DFT results

elementary step CH₃CC* + O* → CH₂CC* + OH* on Mo(110) by rev-vdW-DF2 -> C-H bond length in the transition state (breaking bond) 1.52 Å, H-O bond length in the transition state (forming bond) 1.15 Å, abs(ν_imag) at the TS, rigid slab 1040 1/cm, q_ads(TS), net Bader charge -2.10 e, ZPE correction to the forward barrier -0.15 eV
elementary step CHCHCHCHCHCH* + O* → CHCHCHCHCHC* + OH* on Rh(111) by rev-vdW-DF2 -> C-H bond length in the transition state (breaking bond) 1.43 Å, H-O bond length in the transition state (forming bond) 1.28 Å, abs(ν_imag) at the TS, rigid slab 1725 1/cm, q_ads(TS), net Bader charge -1.12 e, ZPE correction to the forward barrier -0.18 eV
elementary step CCCHO* + O* → CCCO* + OH* on Ru(101̄5) by rev-vdW-DF2 -> C-H bond length in the transition state (breaking bond) 1.63 Å, H-O bond length in the transition state (forming bond) 1.07 Å, abs(ν_imag) at the TS, rigid slab 299 1/cm, q_ads(TS), net Bader charge -1.64 e, ZPE correction to the forward barrier -0.14 eV
HCHO* → HCO* + H* on Ir(111) at a MeCp precoverage of 1.9 nm⁻², surface cell area 1.61 nm² by rev-vdW-DF2 (remark: the saddle is mainly another motion than the bond's breaking) -> C-H bond length in the transition state (breaking bond) 1.18 Å, abs(ν_imag) at the TS, rigid slab 153 1/cm, q_ads(TS), net Bader charge -0.51 e, ZPE correction to the forward barrier -0.07 eV